Calculated properties

We ran SevenNet-0 (machine-learned potential) on trigonal Ba<sub>2</sub>TiNbTe<sub>6</sub> (P-3m1, no. 164) and found that its bulk modulus K is 30 GPa. When a sheet of Ge2SSe is calculated with WC (remark: without LO-TO splitting), the top zone-centre optical mode is 307 cm⁻¹. When Co2PdNiGe4 (Pm) (-1% uniaxial strain along [010]) is calculated with PBEsol, the longest Ni bond length in the first coordination shell is 2.864 angstrom and the mean strain normal to the load axis is 0.416 %. We ran r2SCAN+SOC on cubic SrNbO<sub>3</sub> (external pressure of 5 GPa) (remark: doubtful) and found that its average DOS within approximately ±0.2 eV of the Fermi level is 0.234 states/eV per atom. We ran rVV10 on rhombohedral MoAsF (R3m, no. 160) (+0.75% uniaxial strain parallel to [1-100]) and found that its volume per atom is 16.8 Å³/atom. When Pb2HfZrO6 (P4mm) (+0.8% biaxial strain in the (110) plane) is calculated with SevenNet-l3i5+D3(BJ) (machine-learned potential), the volume per atom is 14.7 Å³/atom. We ran PBE on rhombohedral CdMgSTe (R3m, no. 160) (+2% isotropic strain within the (10-10) plane) (remark: without LO-TO splitting) and found that its top zone-centre optical mode is 254 cm⁻¹. When L10 CoFe (P4/mmm) (at 7.5 GPa) is calculated with PBE, the magnetic moment is 2.22 μ_B/atom. In experiments on CoFe (CsCl type (B2), Pm-3m) at ambient pressure, the saturation moment per atom is 2.35 μB (atomically ordered). We ran GW (G₀W₀@PBE) on AlAs and found that its calculated smallest direct gap is 2.473 eV. Measurements on it find a smallest direct gap of 3.13 eV (Γ point). We ran PET-OMAD-S (machine-learned potential) on Ag6PAs (P-6m2) and found that its volume per atom is 17.6 Å³/atom. We ran PET-OMat-S (machine-learned potential) on monoclinic Co<sub>2</sub>Ag<sub>2</sub>Al<sub>3</sub> (Cm, no. 8) (-1% uniaxial strain parallel to [001]) and found that its volume per atom is 14.7 Å³/atom. We ran PBEsol on monoclinic In<sub>2</sub>GeSiO<sub>7</sub> (Cm, no. 8) (remark: doubtful) and found that its harmonic average of the effective mass of holes over crystal directions is 2.243 m_e. We ran PBE+D3 on CuAu-I ordered InGaAs2 (P-4m2) and found that its E<sub>f</sub> is -0.29 eV per atom. We ran r2SCAN on triclinic ordered Hf<sub>0.75</sub>Zr<sub>0.25</sub>O<sub>2</sub> (P1, no. 1) and found that its longest O bond length in the first coordination shell is 2.254 angstrom. We ran PET-OMat-S (machine-learned potential) on CoZnO2 (P3m1) (-1% biaxial strain in the (0001) plane) (remark: not the ground state) and found that its volume per atom is 12.2 Å³/atom. We ran PBEsol on monoclinic ordered Si<sub>2.5</sub>Ge<sub>0.5</sub>N<sub>4</sub> (Pm, no. 6) and found that its shortest Ge–neighbor distance in the first coordination shell is 1.800 angstrom and its longest Ge bond length in the first coordination shell is 1.834 angstrom. When orthorhombic ScPb<sub>2</sub>NbO<sub>6</sub> (Pmm2, no. 25) (-3% isotropic strain within the (010) plane) is calculated with PBE (remark: doubtful), the average electron effective mass is 0.77 m_e. We ran mBJ on AgPS3 (C2/m) and found that its average electron effective mass is 1.67 m_e. We ran PET-OMAD-S (machine-learned potential) on Ti2WNbO8 (#10) (+1% (010) biaxial strain) and found that its volume per atom is 11.0 Å³/atom. When rhombohedral Pd<sub>4</sub>Al<sub>3</sub>Ge (R3, no. 146) is calculated with PBE, the calculated E<sub>g</sub> is 0.00 eV. We ran PBE on rhombohedral InAlNSb (R3m, no. 160) (-2.25% [1-100] uniaxial strain, lateral dimensions fixed) and found that its average distance from each atom to its closest neighbor is 2.159 angstrom, its shortest N–neighbor distance in the first coordination shell is 1.862 angstrom and its longest N bond length in the first coordination shell is 1.862 angstrom. When Pd2Au3Ag (C2/m) (-0.5% biaxial strain in the (001) plane) is calculated with r2SCAN, the average DOS within approximately ±0.2 eV of the Fermi level is 0.313 states/eV per atom, the total energy per atom referenced to zero strain is 0.524 meV atom⁻¹ and the avg. in-plane stress (+ = tension) is -1.128 GPa. When tetragonal Pb<sub>2</sub>CGe (P-4m2, no. 115) is calculated with PET-OMat-S (machine-learned potential) (remark: without LO-TO splitting), the top zone-centre optical mode is 413 cm⁻¹. We ran PBEsol on a two-dimensional (2D) nanosheet of Sn<sub>3</sub>SSe<sub>5</sub> (in-plane ε<sub>xx</sub> = ε<sub>yy</sub> = +1%) and found that its calculated E<sub>g</sub> is 0.80 eV. When In4N3F3 (C2) is calculated with PBEsol, the volume per atom is 14.0 Å³/atom. When rhombohedral Sb<sub>10</sub>S<sub>3</sub> (R-3m, no. 166) is calculated with vdW-DF-C09, the E<sub>f</sub> is -0.16 eV per atom. We ran PBEsol on Pt2IrNiSi4 (Pm) and found that its volume per atom is 13.9 Å³/atom. We ran r2SCAN on SiSn (P3m1) and found that its calculated smallest direct gap is 0.362 eV. We ran r2SCAN on Zr2Nb2MoC5 (R-3m) and found that its volume per atom is 11.7 Å³/atom. We ran LDA on hexagonal ordered WS<sub>1.5</sub>Se<sub>0.5</sub> (P-6m2, no. 187) (P-6m2 chemical order, 20% hetero-pairs) (remark: doubtful: it includes the strain energy of another functional's geometry) and found that its relative energy E<sub>rel</sub> (reference: P3m1 ordering) is 0.816 meV atom⁻¹. When C14 HfAl2 (P63/mmc) (-1.6% biaxial strain in the (0001) plane) is calculated with PET-MAD-S 1.6 (machine-learned potential), the total energy per atom referenced to zero strain is 7.444 meV atom⁻¹ and the avg. in-plane stress (+ = tension) is -4.519 GPa. We ran PBE on monoclinic RuSTe (Cm, no. 8) and found that its average DOS within approximately ±0.2 eV of the Fermi level is 0.590 states/eV per atom.